First-principles data

Compound	Symmetry	Case	Theory	Computed band gap [eV]	expt.
Cu3AsSe4	P-43m	at 1 GPa	HSE06	0.00	Cu3AsSe4 (I-42m) at ambient pressure: band gap 0.88 eV (298 K)
Nb4GaGeC2	P-6m2	-	r²SCAN	0.00	-
L12 Ni3Si	-	+1% uniaxial strain along [110]	r²SCAN	0.00	unstrained Ni3Si (Pm-3m): band gap 0 eV (metallic, no gap)
CrB-type YGe	Cmcm	+1.6% biaxial strain in the (001) plane, other dimensions held	rSCAN	0.00	unstrained YGe (Cmcm): band gap 0 eV (metallic, no gap)
alpha-CO	P2_13	at 0.5 GPa	RS-DDH	11.65	-
LiCa2NSe	P4/mmm	-	HSEsol	1.81	-
ordered Hf0.5Zr2.5Rh2Cu	I4mm	-	HISS	0.00	-
MnZn3Te4	P-42m	+1.6% biaxial strain in the (110) plane, other dimensions held	revM11	6.24	-